r2SCAN+rVV10 gives SiH3Cl on unpassivated, bare Ru(0001) (coverage 0.99 per nm², reacted: split into SiCl (on Ru) and 3 × H (on Ru), 3 Si-H bonds opened) a shortest bond from adsorbate Si to surface Ru of 2.33 Å and a shortest bond from adsorbate H to surface Ru of 1.65 Å.